Simulation summary

Crystal; System; Method; Remark; Result
pristine TiN(100); "surface N atom (bonded to 5 Ti, and to Si of the adsorbate; 0.2 Å above the adsorbate-free surface's top heavy atom) beside intact adsorbed SiH(NMe2)3, coverage 0.86 × 10¹⁴ cm⁻²"; PBEsol ΔSCF on r²SCAN+rVV10 geometries; its lab check passed, but had no case like this; "binding energy E_b of the nitrogen 1s level with respect to the Fermi energy after calibration to one experimental line 397.55 eV; N 1s chemical shift referenced to the substrate's own N 1s line 0.12 eV"
β-Si3N4(0001) termination carrying 6.0 NH2 + 6.0 NH per nm²; "surface N atom (bonded to 2 H and Si, and to Si of the adsorbate; donating 2 H bonds to N; 0.1 Å below the adsorbate-free surface's top heavy atom) beside intact adsorbed Si2Cl6, coverage 0.67 × 10¹⁴ cm⁻²"; HSE06 ΔSCF on r²SCAN+rVV10 geometries; its lab check passed, but had no case like this; "N 1s core-electron binding energy (CEBE) from the adsorbate-free substrate's vacuum level on a scale anchored to one measured line 403.32 eV; N 1s chemical shift referenced to the substrate's own N 1s line 2.88 eV"
amorphous SiO2 surface with OH at an areal density of 4.1 nm⁻²; "N atom (in C8H25N4Sn; bonded to H, 2 C and Sn) of reacted Sn(NMe2)4 (turned into C8H25N4Sn (with H from the slab, on O)), coverage 0.69 × 10¹⁴ cm⁻²"; r²SCAN ΔSCF on r²SCAN+rVV10 geometries; "its lab check passed, but had no case like this; one small patch, and a learned potential made the glass; the surface is metastable, as it has a lower form; other products may be lower"; N 1s core-electron binding energy (CEBE) from the adsorbate-free substrate's vacuum level on a scale anchored to one measured line 405.83 eV
Ru(0001) slab with an ordered (2×2) overlayer of O adatoms in threefold hcp positions (¼ monolayer); "N atom (in C6H18N3Ti; bonded to 2 C and Ti, and to Ru of the surface) of the adsorbed product of the step Ti(NMe2)4 → Ti(NMe2)3* + NMe2*, coverage 0.99 × 10¹⁴ cm⁻²"; RPBE ΔSCF on r²SCAN+rVV10 geometries; "its lab check passed, but had no case like this; the product may have lower forms"; binding energy E_b of the nitrogen 1s level with respect to the Fermi energy after calibration to one experimental line 398.18 eV
OH-terminated m-HfO2(-111) (terminal OH: 2.3 nm⁻², bridging OH: 2.3 nm⁻²); N atom (bonded to 3 F, and to Hf of the surface) of intact adsorbed NF3, coverage 0.76 × 10¹⁴ cm⁻²; r²SCAN ΔSCF on r²SCAN+rVV10 geometries; "its lab check passed, but had no case like this; at best metastable, as a reacted form is lower; less sure, as electrons probably drifted into a level that the hole pulls down"; N 1s core-electron binding energy (CEBE) from the adsorbate-free substrate's vacuum level on a scale anchored to one measured line 412.49 eV
TiN(001)/HfO2(010)/TiN(001) heterostructure with HfO2 in the monoclinic phase; mean line of the regular N atoms inside the electrode in a stack; PBEsol ΔSCF on r²SCAN geometries; "one small model of the interface; the stack has a lower, rebuilt form"; binding energy of the nitrogen 1s core level from the Fermi energy, calibrated using one experimental line 397.26 eV